compound & space group & case & theory & remark & result \\
\hline
VSnSe$_{4}$ & - & ultrathin sheet, biaxial in-plane strain ε = +0.75% & PET-OMat-S (machine-learned potential) & - & elastic strain energy 0.944 meV/atom; mean normal membrane stress (tension positive) 0.497 N/m \\
WMoSe$_{4}$ & Pmmn & uniaxial strain ε = +1% along [010] & GFN1-xTB (tight binding) & - & elastic strain energy 0.421 meV/atom; uniaxial stress (tension positive) 0.690 GPa \\
Cd$_{3}$SeTe$_{2}$ & P3m1 & under uniaxial strain of +1% in the [1$\bar{1}$00] direction, other dimensions fixed & DFT (PBE) & - & elastic strain energy 0.410 meV/atom; uniaxial stress (tension positive) 0.584 GPa \\
La$_{2}$YAl$_{3}$O$_{9}$ & Cmmm & (001)-plane biaxial strain: +1.2% & DFT (PBE) & - & elastic strain energy 3.269 meV/atom; direction-averaged in-plane stress σ$_{ip}$ (positive for tension) 4.227 GPa \\
Mg$_{4}$Zn$_{3}$O$_{7}$ & Cm & under uniaxial strain of +3% in the [001] direction, other dimensions fixed & rigid-ion Morse (force field) & - & elastic strain energy 8.265 meV/atom; uniaxial stress (tension positive) 9.356 GPa \\
Ge3Si & P3m1 & +2.4% biaxial strain in the (0001) plane & MACE-MPA-0 (machine-learned potential) & - & elastic strain energy 13.39 meV/atom; direction-averaged in-plane stress σ$_{ip}$ (positive for tension) 3.760 GPa \\
Pt$_{2}$CuAl$_{5}$ & Pm & +3% equibiaxial strain in (010), other strain components zero & r2SCAN meta-GGA & doubtful & elastic strain energy 25.14 meV/atom \\
LaB$_{12}$Pb & P4/mmm & (001)-plane biaxial strain: -1% & PET-MAD-S 1.6 (machine-learned potential) & - & elastic strain energy 2.484 meV/atom; direction-averaged in-plane stress σ$_{ip}$ (positive for tension) -3.850 GPa \\
Li$_{2}$PtC$_{2}$ & P$\bar{3}$m1 & uniaxial strain ε = +0.5% along [11$\bar{2}$0] & r2SCAN meta-GGA & - & elastic strain energy 0.006 meV/atom; uniaxial stress (tension positive) -0.073 GPa \\
Si8CGe7 & Amm2 & +2% uniaxial strain along [100], other dimensions held & GFN1-xTB (tight binding) & - & elastic strain energy 3.484 meV/atom; uniaxial stress (tension positive) 2.540 GPa \\
PbBaZr2O6 & P4/mmm & +2% uniaxial strain along [100] & DFT (PBE) & - & elastic strain energy 4.506 meV/atom; uniaxial stress (tension positive) 4.683 GPa \\
SnPbSeTe & P4/mmm & uniaxial strain ε = -1.5% along [001] & PET-OMAD-S (machine-learned potential) & - & elastic strain energy 2.694 meV/atom; uniaxial stress (tension positive) -1.968 GPa \\
Hf$_{2}$V & P$\bar{3}$m1 & (0001)-plane biaxial strain: +1% & SevenNet-0 (machine-learned potential) & doubtful: it relaxed to a cell whose proportions differ from the given one's by over 8% & elastic strain energy 2.035 meV/atom; direction-averaged in-plane stress σ$_{ip}$ (positive for tension) 1.638 GPa \\
Pd2SnGe & Pmn21 & -3% uniaxial strain along [100], other dimensions held & PET-OMat-S (machine-learned potential) & - & elastic strain energy 6.606 meV/atom; uniaxial stress (tension positive) -4.015 GPa \\
Al$_{3}$Ni$_{2}$ & R$\bar{3}$m & under uniaxial strain of +2% in the [0001] direction, other dimensions fixed & EAM (force field) & - & elastic strain energy 3.196 meV/atom; uniaxial stress (tension positive) 3.542 GPa \\
Sc$_{2}$ZrAs$_{2}$Se$_{2}$ & Pmmm & +4.5% equibiaxial strain in (010), other strain components zero & PET-OMat-S (machine-learned potential) & - & elastic strain energy 54.84 meV/atom; direction-averaged in-plane stress σ$_{ip}$ (positive for tension) 7.503 GPa \\
BaCdBiF & P4/nmm & uniaxial strain ε = -2% along [001] & PET-MAD-S 1.6 (machine-learned potential) & - & elastic strain energy 0.551 meV/atom; uniaxial stress (tension positive) -0.281 GPa \\
GaAl$_{2}$As$_{3}$ & P3m1 & (0001)-plane biaxial strain: -2.4% & r2SCAN meta-GGA & - & elastic strain energy 15.03 meV/atom; direction-averaged in-plane stress σ$_{ip}$ (positive for tension) -4.517 GPa \\
tin(II) selenide & - & ultrathin sheet, biaxial in-plane strain ε = +2.4% & r2SCAN meta-GGA & - & elastic strain energy 6.813 meV/atom; mean normal membrane stress (tension positive) 0.922 N/m \\
MgAl & P2/m & under uniaxial strain of +1% in the [001] direction, other dimensions fixed & SevenNet-0 (machine-learned potential) & - & elastic strain energy 0.349 meV/atom; uniaxial stress (tension positive) 0.564 GPa \\
CsSnBrI2 perovskite & P4/mmm & +0.75% biaxial strain in the (001) plane & DFT (PBEsol) & - & elastic strain energy 0.704 meV/atom; direction-averaged in-plane stress σ$_{ip}$ (positive for tension) 0.354 GPa \\
SiGe$_{7}$ & P3m1 & uniaxial strain ε = -1.5% along [0001] & GFN1-xTB (tight binding) & - & elastic strain energy 1.920 meV/atom; uniaxial stress (tension positive) -1.713 GPa \\
Ca4P2O & I4/mmm & +2.25% shear strain between [001] and [110] & PET-OMat-S (machine-learned potential) & - & elastic strain energy 1.465 meV/atom; shear stress τ 0.938 GPa \\
AlGa3O6 & Cm & -0.75% biaxial strain in the (001) plane & GFN1-xTB (tight binding) & - & elastic strain energy 1.007 meV/atom; direction-averaged in-plane stress σ$_{ip}$ (positive for tension) -1.968 GPa \\
MgZnO2 & Cm & -1% biaxial strain in the (010) plane & rigid-ion Morse (force field) & - & elastic strain energy 0.901 meV/atom; direction-averaged in-plane stress σ$_{ip}$ (positive for tension) -1.179 GPa \\
Ba2YNbO6 & Fm-3m & +1% biaxial strain in the (111) plane & DFT (PBEsol) & - & elastic strain energy 2.091 meV/atom; direction-averaged in-plane stress σ$_{ip}$ (positive for tension) 2.446 GPa \\
Ge$_{3}$Si$_{5}$C$_{4}$ & Pm & (100)-plane biaxial strain: -1.6% & PET-OMAD-S (machine-learned potential) & - & elastic strain energy 4.503 meV/atom; direction-averaged in-plane stress σ$_{ip}$ (positive for tension) -3.425 GPa \\
Ta2NbMoCo8 & P3m1 & +1.6% uniaxial strain along [0001] & PET-OMat-S (machine-learned potential) & - & elastic strain energy 2.670 meV/atom; uniaxial stress (tension positive) 4.151 GPa \\
Hf$_{3}$N$_{2}$ & R3m & +1.6% equibiaxial strain in (10$\bar{1}$0), other strain components zero & CHGNet 0.3.0 (machine-learned potential) & - & elastic strain energy 8.485 meV/atom; direction-averaged in-plane stress σ$_{ip}$ (positive for tension) 5.579 GPa \\
Cu2ZnSnSe4 & I-42m & +1.5% biaxial strain in the (100) plane & DFT (PBEsol) & - & elastic strain energy 2.048 meV/atom; direction-averaged in-plane stress σ$_{ip}$ (positive for tension) 1.003 GPa \\
Mg$_{14}$AlSb & P$\bar{6}$m2 & (10$\bar{1}$0)-plane biaxial strain: -1.2% & SevenNet-l3i5 (machine-learned potential) & - & elastic strain energy 0.836 meV/atom; direction-averaged in-plane stress σ$_{ip}$ (positive for tension) -0.499 GPa \\
TaNb2P3 & Cm & +3% shear strain between [001] and [010] & PET-OMat-S (machine-learned potential) & - & elastic strain energy 8.197 meV/atom; shear stress τ 5.364 GPa \\